First-principles data

Crystal & Symmetry & System & Theory & Remark & Result \\
\hline
(001) Ag3 Sn1 surface & #59 & D0a structure, axes b < c < a, 15.6 Å slab, relaxed in the 1×1 cell, cut between atomic planes 1.75 Å apart, with Ag and Sn outermost on both sides, for the outermost Sn atom & r2SCAN & - & outward displacement from the ideal bulk position 0.08 angstrom; magnitude of the lateral shift from the unrelaxed bulk position 0.00 angstrom; partial charge from Bader analysis 0.21 e; closest Sn-Ag contact 2.958 angstrom \\
Mo & #229 & I$_\text{i}$ migration, under 1 bar of I2, as if the solution stayed dilute and no compound formed & r²SCAN+rVV10 + harmonic transition-state theory on rescaled r²SCAN geometries and vibrations & not checked against measurements; the small cell strains the interstitial, raising its energy; the small cell strains the saddle, raising its energy & log10 P (permeability in atoms/m/s, T = 100 °C) -139.0; log10 P (permeability in atoms/m/s, T = 400 °C) -69.7; log10 P (permeability in atoms/m/s, T = 800 °C) -37.5 \\
Sb diffusion along the coincidence interface of Ru(0001) with Ti-terminated TiN(111) & - & matched at 16:13 surface cells, rotated by 13.9°, TiN strained by 0.3% and 0.3% & PBEsol & the same calculation in r2SCAN missed its lab check; an idealized interface & energy penalty for substitutional occupancy by Sb relative to its most stable state there 0.00 eV; relative energy of the substitutional Sb–vacancy pair on Ru sites, referenced to the most stable Sb state there 1.43 eV \\
aqueous cleavage of the Ge-O bond of GeH(GeH3)2-OH (a cluster model of germanium) by water & - & 3 further explicit waters, in pure water, associative path & PBE0-D3(BJ)/SMD//B3LYP-D4 & this method missed its lab check; the change with temperature is unreliable & log10(k$_{Eyring}$/s⁻¹) per bond at 80 °C in pure water -3.0; log10(k$_{Eyring}$/s⁻¹) per bond at 160 °C in pure water -1.5 \\